First-principles data

Compound; Space group; System; Functional; Result
Ca2Pt2Sn; Immm; (100) surface, 8.9 Å film; PBEsol; surface energy per unit area 1.07 J m-2
CGe6Si6Sn; P1; neutral point defect V_{Ge} (site 2 of 6), 28-atom host supercell, chemical potentials taken from the elemental phases; r²SCAN; formation energy 2.91 eV